Simulation summary

Calculations on the (11-20) surface of CsNa5Bi2 (P3m1) (13.6 Å film) with GGA-PBEsol (remark: doubtful) yield a work function of 3.1 eV.
With GGA-PBEsol, we obtain for the SnSi8C(010) surface (No. 8) (7.4 Å film) a calculated band gap of 0.0 eV.